DFT results

formula & case & theory & remark & adsorption energy of the reactant before it reacts (negative values mean binding) [eV] & ΔE$_{rxn}$ from the separated reactants to the separated products [eV] & energy change from the separated reactants to the separated products, at the energetically preferred site found [eV] & reaction energy to the adsorbed product state, referenced to the separated reactants, before desorption [eV] & energy cost of desorbing the gaseous product from the surface [eV] \\
\hline
α-cristobalite SiO2(101) with 4.9 single silanols per nm² & reaction O-SbCl2* + H2S → O-SbCl(SH)* + HCl (co-reactant's ligand exchange; following O-H* + SbCl3 → O-SbCl2* + HCl; the grafted Sb is bonded to one O of the surface), 1.63 nm² cell & ωB97M-V//r2SCAN+rVV10 & not checked against measurements & -0.44 & 0.34 & 0.27 & 0.22 & 0.13 \\